DFT results

Calculations on the (10-10) surface of Cl6CrNaTl2 (P-3m1) (17.9 Å thin film) with r2SCAN+rVV10 yield a specific surface energy of 0.18 J m⁻².

With r2SCAN+rVV10, we obtain for the (11-20) surface of F2NiPt (R-3m) (7.0 Å thin film) an electronic DOS in a window of about ±0.2 eV centered on the Fermi energy of 0.435 states/eV per atom, a spin polarization around the Fermi energy of -89.90 % and a maximum local spin moment of 1.732 Bohr magnetons.

With GAM, we obtain for a Ge atom occupying a Ga lattice site (5-fold site) in Au2Ga2Sr (Cmme) (sublattice concentration 1/12) an electronic DOS in a window of about ±0.4 eV centered on the Fermi energy of 0.435 states/eV per atom.

Calculations on NiSbTe (P213) with r2SCAN+rVV10 yield a volume of 21.0 A^3/atom.

With BEEF-vdW, we obtain for the (10-10) surface of AcHO (R-3m) (3.6 Å thin film) a VBM depth below vacuum of 5.07 eV.

Calculations on CuIrO4 (I41md) with r²SCAN yield a unit-cell edge length a of 6.241 Å and a c-axis length of 6.244 Å.

With r²SCAN, we obtain for Al4Sb3P (P-43m) a bulk modulus B0 of 62 GPa.

With r2SCAN+rVV10, we obtain for a neutral B interstitial in Sn2Te3 (R-3m) (35-atom cell, Sn-rich) a formation energy of 1.53 eV.